First-principles data

[PET-OMat-S (machine-learned potential)] AuNi₄In₃ (space group P6̄m2) (remark: without LO-TO splitting): highest zone-center phonon frequency = 243 cm⁻¹
[hybrid DFT (HSE06)] Ba₃ZrTi₂O₉ (space group Pmm2), under 3 GPa: calculated band gap = 3.63 eV
[DFT (PBEsol)] ZrSiC₂ (space group P3m1), biaxially strained by -2% in the (0001) plane (remark: without LO-TO splitting): highest zone-center phonon frequency = 858 cm⁻¹
[DFT (r2SCAN)] Sn₃Si₄C₃Ge₄ (space group R3m), under 4 GPa: calculated band gap = 0.00 eV
[CHGNet 0.3.0 (machine-learned potential)] ordered ZnS₀.₇₅Se₀.₂₅ (space group P3m1), under 1.5 GPa (remark: without LO-TO splitting): highest zone-center phonon frequency = 305 cm⁻¹
[PET-MAD-S 1.6 (machine-learned potential)] ordered Ge₁.₅Si₁.₅N₄ (space group Pm), -2.25% axial strain along [010] at fixed cross-section: energy relative to the unstrained cell = 9.032 meV/atom, uniaxial stress, positive in tension = -11.63 GPa
[PBE+D3(BJ)] Al2NP (space group R3m), +3.38% shear strain between [0001] and [1-100]: lowest optical phonon at the zone centre (negative if imaginary) = 145.6 cm⁻¹
[TPSS] Hf2N2Se (space group P-3m1): mean electron effective mass = 0.42 electron masses
[PET-OMat-S (machine-learned potential)] infinite-layer CaCoO₂ (space group P4/mmm), +1% [100] uniaxial strain: volume = 12.4 Å³ per atom
[WC] HfMoCN (space group P3m1): calculated band gap = 0.00 eV
[DFT (PBEsol)] NbTa2 (space group P-3m1): density of states within about 0.2 eV of the Fermi level = 1.298 states/eV per atom
[DFT (PBE)] TaNbO₅ (space group C2/m), -2% [010] uniaxial strain: lattice constant a = 13.52 Å, lattice constant b = 7.615 Å, lattice constant c = 3.892 Å, density = 6.026 g/cm³, mean distance to the nearest neighbour = 1.915 Å, shortest distance from Nb to its first shell of neighbours = 1.901 Å
[DFT (LDA)] Pb2SnTiO6 (space group P4mm) (remark: doubtful: it includes the strain energy of another functional's geometry): formation energy = -2.15 eV per atom
[SevenNet-0 (machine-learned potential)] MgMnTe₄ (space group P2₁/c): volume = 28.5 Å³ per atom
[DFT (PBE)] Rb₂Sn₂O₅ (space group P4/mmm): bulk modulus = 66 GPa
[DFT (LDA)] Y2SbTe2S (space group P-3m1): formation energy = -1.17 eV per atom
[SevenNet-l3i5 (machine-learned potential)] Sc2CoZn4Pb4 (space group Pmm2): lowest optical phonon at the zone centre (negative if imaginary) = 26.27 cm⁻¹
[DFT (LDA)] Mo4S5Se3 (space group P3m1), -1% biaxial strain in the (0001) plane: calculated band gap = 0.56 eV
[DFT (LDA)] alpha-plumbous oxide, biaxially strained by +0.75% in the (001) plane (remark: without LO-TO splitting): highest zone-center phonon frequency = 422 cm⁻¹
[DFT (PBE)] Pb₃Mg₃S₂Se₄ (space group P4mm) (remark: doubtful): mean electron effective mass = 0.26 electron masses
[rigid-ion Morse (force field)] GeTiO₄ (space group P3̄m1), +0.75% [112̄0] uniaxial strain: energy relative to the unstrained cell = 0.327 meV/atom, uniaxial stress, positive in tension = 0.621 GPa
[DFT (PBE)] YScAlN₃ (space group P2₁): density = 4.037 g/cm³, mean distance to the nearest neighbour = 1.999 Å, lattice constant a = 6.136 Å, lattice constant b = 5.051 Å, lattice constant c = 6.165 Å, β of the conventional cell = 119.1 °
[DFT (LDA)] ordered Sn₀.₅Ge₀.₅Sb₄S₇ (space group P2/m): formation energy = -0.33 eV per atom
[DFT (PBEsol)] ordered Ge₀.₂₅Si₀.₇₅O₂ (space group Immm): volume = 8.2 Å³ per atom
[GFN1-xTB (tight binding)] ordered Hf₀.₂Ti₀.₈N (space group I4/m): volume = 9.3 Å³ per atom
[RPBE] La₃Si₂ (space group P4/mbm): volume = 28.9 Å³ per atom
[DFT (PBE)] TaNbMo₃ (space group R3m), +3.6% axial strain along [11̄00] at fixed cross-section: density of states within about 0.2 eV of the Fermi level = 0.547 states/eV per atom, energy relative to the unstrained cell = 20.94 meV/atom, uniaxial stress, positive in tension = 11.20 GPa
[DFT (LDA)] CdI2-type vanadium(IV) telluride (remark: doubtful): formation energy = -0.33 eV per atom
[DFT (PBEsol)] ScCu₂AlO₄ (space group P312): formation energy = -2.26 eV per atom
[DFT (LDA)] Mg₄HfSiO₈ (space group F4̄3m): hole mass (harmonic mean over directions) = 2.469 m_e, shear modulus (Hill average) = 77.77 GPa, Young's modulus (Hill average) = 202.0 GPa, elastic constant C11 = 259.4 GPa, elastic constant C12 = 121.0 GPa
[GW (G0W0@PBE)] WO3 (space group P4/nmm): calculated smallest direct gap = 1.129 eV [expt.: WO3 (P21/c): smallest direct gap = 3.5 eV (direct optical gap, photoelectrochemical)]
[RPBE] Mg5HgO6 (space group P2/m): hole mass (harmonic mean over directions) = 1.164 m_e